Calculated properties

Within HSE06, Si on Hf's site next to a vacancy of O in monoclinic HfO2 (space group P21/c) (charge +1, spin 1/2, on the O site with 3 Hf at a mean 2.08 Å, about C1 symmetry, nucleus: O with 3 Hf at 2.04 to 2.11 Å, 3.53 Å from the atom with the most spin) (remark: this charge is never the stable one) is found to have a principal component of A(¹⁷O) with the smallest absolute value of -9.58 MHz, a ¹⁷O principal hyperfine coupling constant (middle by magnitude) of -9.82 MHz, a principal component of A(¹⁷O) with the largest absolute value of -21.6 MHz and an A_iso^core(¹⁷O) of 2.78 MHz.